Calculated properties

Task: estimate the r²SCAN result for Mg$_2$Cu$_3$Ge [P6$_3$/mmc].
Answer: width of the hyperbolic range of photon energy 0.00 eV, chroma C* 5, lightness L* 84, redness a* -4, yellowness b* 1 and least plasma energy over polarisations 4.47 eV

Task: estimate the r²SCAN result for MgNi$_{12}$Al$_3$ [P4/mmm].
Answer: width of the hyperbolic range of photon energy 0.00 eV, chroma C* 3, lightness L* 85, redness a* -1, yellowness b* 3 and least plasma energy over polarisations 3.48 eV

Task: estimate the r²SCAN result for TiGeSi [Cmcm].
Answer: width of the hyperbolic range of photon energy 0.00 eV, chroma C* 1, lightness L* 76.7, redness a* 1, yellowness b* 0.0 and least plasma energy over polarisations 2.00 eV

Q: What does r²SCAN give for Sr$_2$AgIn$_3$ [P3m1]?
A: The width of the hyperbolic range of photon energy is 0.00 eV, the chroma C* is 8, the lightness L* is 84, the redness a* is -4, the yellowness b* is 7 and the least plasma energy over polarisations is 3.59 eV.

Q: What does r²SCAN give for Ca$_3$Pd$_2$Bi$_3$ [Cmcm]?
A: The width of the hyperbolic range of photon energy is 0.00 eV, the chroma C* is 3, the lightness L* is 72, the redness a* is 2, the yellowness b* is -2 and the least plasma energy over polarisations is 2.09 eV.

Q: What does r2SCAN+rVV10 give for Li$_3$YIn$_4$ [Im$\bar{3}$m]?
A: The width of the hyperbolic range of photon energy is 0.00 eV, the chroma C* is 5, the lightness L* is 88, the redness a* is -3, the yellowness b* is 3 and the least plasma energy over polarisations is 4.01 eV.

Q: What does r²SCAN give for CoTi$_4$S$_8$ [C2/m]?
A: The width of the hyperbolic range of photon energy is 0.00 eV, the chroma C* is 3, the lightness L* is 66, the redness a* is 1, the yellowness b* is 3 and the least plasma energy over polarisations is 1.28 eV.

Q: What does r²SCAN give for Zr$_6$CoGa$_2$ [P$\bar{6}$2m]?
A: The width of the hyperbolic range of photon energy is 0.00 eV, the chroma C* is 1, the lightness L* is 78, the redness a* is 1, the yellowness b* is 1 and the least plasma energy over polarisations is 2.31 eV.